DFT results

Calculations on monoclinic MgCd₂HgSSe₃ in No. 6 with MACE-MPA-0 (machine-learned potential) yield a bulk modulus of 42 GPa.

With DFT (PBEsol), we obtain for triclinic Be₂Zn₃CdSe₄Te₂ in No. 1 a bulk modulus of 60 GPa.

With r²SCAN+D3(BJ), we obtain for triclinic Al₂Ti₄O₁₁ in No. 2 a bulk modulus of 47 GPa.

With DFT (PBEsol), we obtain for RuPdSi2 in P4/mmm a bulk modulus of 218 GPa.

Calculations on hexagonal Hf₂Mn₂Al₃ in No. 191 with PET-OMat-S (machine-learned potential) (remark: not the ground state) yield a bulk modulus of 93 GPa.

Calculations on orthorhombic MgFeO₄ in No. 30 with MACE-MPA-0 (machine-learned potential) yield a bulk modulus of 98 GPa.

Calculations on triclinic KAgCdSeS in No. 2 with PET-MAD-S 1.6+D3(BJ) (machine-learned potential) yield a bulk modulus of 22 GPa.

Calculations on monoclinic In₄Al₂NP₅ in No. 6 with DFT (PBEsol) yield a bulk modulus of 79 GPa.

With DFT (PBEsol), we obtain for tetragonal Rb₂BeO₂ in No. 139 a bulk modulus of 31 GPa.

Calculations on tetragonal YMn₂SiP in No. 107 with DFT (PBEsol) yield a bulk modulus of 158 GPa.

Calculations on hexagonal Mn₆SiGe₂ in No. 189 with DFT (PBEsol) yield a bulk modulus of 115 GPa.

With DFT-LDA, we obtain for monoclinic CuCdInS₃ in No. 8 a bulk modulus of 81 GPa.